Simulation summary

formula; space group; system; theory; remark; result
ScZrP2; R-3m; (11-20) surface, 5.5 Å film; HSE06; -; computed band gap 0.00 eV
Ca3In3Sn2; Cmcm; -; r²SCAN; -; "lattice constant a 4.704 Å; lattice constant b 11.72 Å; lattice constant c 16.58 Å; density 5.102 g/cm³; mean distance to the nearest neighbour 3.078 Å; shortest distance between two atoms 2.951 Å"
MgI2; R-3m; two-dimensional structure, 2 ML; rVV10; -; hole mass (harmonic mean over directions) 0.779 m_e
ScInZnSe3; P21/m; (010) surface, 5.8 Å film; HSEsol; -; computed band gap 1.62 eV
CoRu5Sc6; Immm; neutral cobalt-on-ruthenium antisite (Co(Ru)) (site 2 of 3), 24-atom supercell; r²SCAN; -; density of states within about 0.4 eV of the Fermi level 0.750 states/eV per atom
ScYLi2Se4; P2/m; neutral yttrium-on-lithium antisite (Y(Li)) (site 2 of 2), 32-atom supercell, referenced to the pure elements; HSE06; doubtful: it includes the strain energy of another functional's geometry; defect formation energy -0.38 eV
double perovskite La2MgGeO6; -; tin replacing magnesium (Sn(Mg)), site fraction 1/4; r²SCAN; -; substitution energy 6.94 eV
CdTl2GeS4 (100); I-42m; 3.8-Å-thick slab; MGGAC; -; ionization energy 6.08 eV
CaPt2ZnSi; P4/nmm; neutral Ca vacancy, 30-atom cell, from the pure elements; HSE06; doubtful: it includes the strain energy of another functional's geometry; defect formation energy 3.31 eV
Hf6N2O; P-31m; neutral nitrogen vacancy (V(N)), 27-atom supercell, referenced to the pure elements; SevenNet-l3i5 (machine-learned potential); -; defect formation energy 3.39 eV
ZnRhScMg; F-43m; -; r2SCAN+SOC; -; density of states within about 0.4 eV of the Fermi level 0.574 states/eV per atom
Fe2C; -; (010)-oriented slab, ~10 Å thick; PBEsol; -; work function 4.97 eV
Ag2Ti; P6/mmm; indium replacing silver (In(Ag)), site fraction 1/18; PBEsol; -; density of states within about 0.4 eV of the Fermi level 0.703 states/eV per atom
Zn4ScCa; F-43m; -; HSE06; -; density of states within about 0.4 eV of the Fermi level 0.411 states/eV per atom
stannite CdAg2GeSe4 (100); -; 8.8-Å-thick slab; HISS+SOC; -; computed smallest direct gap 1.630 eV
PtNiNb2Si4; P-4m2; -; PBEsol; -; "density of states within about 0.4 eV of the Fermi level 0.528 states/eV per atom; energy of mixing from NbNiSi2 and NbPtSi2 in the P4/nmm structure -20.32 meV/atom"